Calculated properties

We ran r²SCAN+rVV10//rev-vdW-DF2 on the reaction 5 TiCpCl3(g) + 7 SiH3N(CH3)2(g) → Ti5Si3(s) + 4 cyclo[CH(SiH3)CHCHCHCH](g) + CpH(g) + 7 CH3NCH2(g) + 15 HCl(g) (remark: this method missed its lab check, putting depositions too far uphill) and found that its ΔE_elec of reaction is 30.24 eV, its Gibbs reaction energy at 200 °C, all gases at 1 bar each is 18.93 eV, its Gibbs reaction energy at 300 °C, all gases at 1 bar each is 16.88 eV and its Gibbs reaction energy at 400 °C, all gases at 1 bar each is 14.83 eV.
We ran RPBE//rev-vdW-DF2 on the reaction WBr5(g) + 5/3 NH3(g) → W(s) + 5/6 N2(g) + 5 HBr(g) (remark: this method missed its lab check, putting depositions too far uphill) and found that its ΔE_elec of reaction is 2.10 eV, its Gibbs reaction energy at 200 °C, all gases at 1 bar each is -0.44 eV, its Gibbs reaction energy at 300 °C, all gases at 1 bar each is -0.84 eV and its Gibbs reaction energy at 400 °C, all gases at 1 bar each is -1.25 eV.